Calculated properties

compound  symmetry  functional  result
CrUO4  Pbcn  r²SCAN+U  number of 3d electrons per chromium atom in filled states 4.1; mean energy of the filled chromium 3d states measured from the valence band edge -2.34 eV; number of 6d electrons per uranium atom in filled states 1.5; mean energy of the filled uranium 6d states measured from the valence band edge -4.42 eV; number of 5f electrons per uranium atom in filled states 2.5; mean energy of the filled uranium 5f states measured from the valence band edge -1.74 eV
MgVRh2  Fm-3m  r²SCAN  number of 3d electrons per vanadium atom in filled states 3.8; occupied V 3d band center relative to the Fermi level -2.29 eV; number of 4d electrons per rhodium atom in filled states 8.5; occupied Rh 4d band center relative to the Fermi level -3.09 eV
LiRuCl2F4  P-421m  r²SCAN+rVV10  number of 4d electrons per ruthenium atom in filled states 5.6; mean energy of the filled ruthenium 4d states measured from the valence band edge -4.00 eV; number of 3p electrons per chlorine atom in filled states 5.1; mean energy of the filled chlorine 3p states measured from the valence band edge -1.83 eV; number of 2p electrons per fluorine atom in filled states 5.6; mean energy of the filled fluorine 2p states measured from the valence band edge -3.47 eV
Eu3BiHf4O14  R-3m  r²SCAN  number of 6p electrons per bismuth atom in filled states 1.2; mean energy of the filled bismuth 6p states measured from the valence band edge -3.86 eV; number of 5d electrons per hafnium atom in filled states 1.7; mean energy of the filled hafnium 5d states measured from the valence band edge -3.30 eV; number of 2p electrons per oxygen atom in filled states 4.9; mean energy of the filled oxygen 2p states measured from the valence band edge -2.27 eV
wurtzite beryllium oxide  -  r²SCAN  number of 2p electrons per oxygen atom in filled states 5.0; mean energy of the filled oxygen 2p states measured from the valence band edge -2.57 eV
C9H11CuNO3  P-1  r²SCAN+rVV10  number of 2p electrons per nitrogen atom in filled states 3.6; mean energy of the filled nitrogen 2p states measured from the valence band edge -5.55 eV; number of 1s electrons per hydrogen atom in filled states 0.7; mean energy of the filled hydrogen 1s states measured from the valence band edge -5.89 eV; number of 3d electrons per copper atom in filled states 9.3; mean energy of the filled copper 3d states measured from the valence band edge -1.97 eV
Tl2Ra2Ca3Cu4O12  I4/mmm  r²SCAN+U  number of 2p electrons per oxygen atom in filled states 5.1; mean energy of the filled oxygen 2p states measured from the valence band edge -2.97 eV
Ti3GeCN  P-3m1  r²SCAN  number of 2p electrons per carbon atom in filled states 3.3; occupied C 2p band center relative to the Fermi level -3.56 eV; number of 2p electrons per nitrogen atom in filled states 4.2; occupied N 2p band center relative to the Fermi level -5.55 eV
In3GaTe4  I-42m  r²SCAN+rVV10  number of 5s electrons per indium atom in filled states 1.6; occupied In 5s band center relative to the Fermi level -4.52 eV; number of 5p electrons per indium atom in filled states 1.3; number of 4s electrons per gallium atom in filled states 1.2; occupied Ga 4s band center relative to the Fermi level -7.42 eV; number of 4p electrons per gallium atom in filled states 1.9
In2Ir2O7  Fd-3m  r²SCAN  number of 2p electrons per oxygen atom in filled states 4.9; occupied O 2p band center relative to the Fermi level -4.61 eV
TlAg3TiSe4  P-43m  r²SCAN+rVV10  number of 6s electrons per thallium atom in filled states 1.9; mean energy of the filled thallium 6s states measured from the valence band edge -4.64 eV; number of 6p electrons per thallium atom in filled states 0.9; number of 4d electrons per silver atom in filled states 9.8; mean energy of the filled silver 4d states measured from the valence band edge -3.64 eV; number of 3d electrons per titanium atom in filled states 2.8
FeCo3  P4/mmm  r²SCAN  number of 3d electrons per iron atom in filled states 6.7; occupied Fe 3d band center relative to the Fermi level -2.82 eV; number of 3d electrons per cobalt atom in filled states 7.8; occupied Co 3d band center relative to the Fermi level -2.86 eV
Sc4BS3  Cmmm  r²SCAN  number of 3d electrons per scandium atom in filled states 1.8; occupied Sc 3d band center relative to the Fermi level -3.13 eV; number of 2p electrons per boron atom in filled states 2.8; occupied B 2p band center relative to the Fermi level -1.39 eV; number of 3p electrons per sulfur atom in filled states 4.8; occupied S 3p band center relative to the Fermi level -4.97 eV
C14H14Br2N6O  P-1  r²SCAN+rVV10  number of 2p electrons per nitrogen atom in filled states 3.4; mean energy of the filled nitrogen 2p states measured from the valence band edge -4.55 eV; number of 4p electrons per bromine atom in filled states 5.0; mean energy of the filled bromine 4p states measured from the valence band edge -2.36 eV
C15H12CoN6O3  P-1  r²SCAN+rVV10  number of 2p electrons per nitrogen atom in filled states 3.6; mean energy of the filled nitrogen 2p states measured from the valence band edge -4.78 eV; number of 1s electrons per hydrogen atom in filled states 0.5; mean energy of the filled hydrogen 1s states measured from the valence band edge -5.85 eV
Y4IrPd2  R-3m  r²SCAN  number of 4d electrons per yttrium atom in filled states 2.0; occupied Y 4d band center relative to the Fermi level -2.30 eV; number of 5d electrons per iridium atom in filled states 8.1; occupied Ir 5d band center relative to the Fermi level -2.66 eV; number of 4d electrons per palladium atom in filled states 9.3; occupied Pd 4d band center relative to the Fermi level -3.64 eV
CeMgSn  Pnma  r²SCAN  number of 5p electrons per tin atom in filled states 3.6; occupied Sn 5p band center relative to the Fermi level -2.32 eV
Mg6PdZn5  P2/m  r²SCAN  number of 4d electrons per palladium atom in filled states 9.7; occupied Pd 4d band center relative to the Fermi level -3.38 eV; number of 3d electrons per zinc atom in filled states 10; occupied Zn 3d band center relative to the Fermi level -7.72 eV
SrIn2Bi2  Cmcm  r²SCAN+rVV10  number of 5s electrons per indium atom in filled states 1.3; occupied In 5s band center relative to the Fermi level -4.54 eV; number of 5p electrons per indium atom in filled states 1.7; number of 6s electrons per bismuth atom in filled states 1.8; occupied Bi 6s band center relative to the Fermi level -10.65 eV; number of 6p electrons per bismuth atom in filled states 3.7
Nb3CoAl3Ge2  P-62m  r²SCAN  number of 4s electrons per germanium atom in filled states 1.1; occupied Ge 4s band center relative to the Fermi level -10.01 eV; number of 4p electrons per germanium atom in filled states 2.9; occupied Ge 4p band center relative to the Fermi level -4.07 eV
LiPuO2(PO4)  P-1  r²SCAN+U  number of 2p electrons per oxygen atom in filled states 4.7; mean energy of the filled oxygen 2p states measured from the valence band edge -2.66 eV
TaMo5  Cmmm  r²SCAN  number of 5d electrons per tantalum atom in filled states 3.9; occupied Ta 5d band center relative to the Fermi level -2.54 eV; number of 4d electrons per molybdenum atom in filled states 5.2; occupied Mo 4d band center relative to the Fermi level -2.71 eV
Ac2NHTe  I-4m2  r²SCAN  number of 6d electrons per actinium atom in filled states 1.7; mean energy of the filled actinium 6d states measured from the valence band edge -2.54 eV; number of 5f electrons per actinium atom in filled states 0.4; mean energy of the filled actinium 5f states measured from the valence band edge -2.30 eV; number of 2p electrons per nitrogen atom in filled states 3.8; mean energy of the filled nitrogen 2p states measured from the valence band edge -1.17 eV
CsEuBr3  Pnma  r²SCAN+rVV10  number of 5p electrons per cesium atom in filled states 6.0; mean energy of the filled cesium 5p states measured from the valence band edge -10.03 eV; number of 5d electrons per europium atom in filled states 1.2; number of 4f electrons per europium atom in filled states 7.0; mean energy of the filled europium 4f states measured from the valence band edge -0.11 eV; number of 4p electrons per bromine atom in filled states 5.5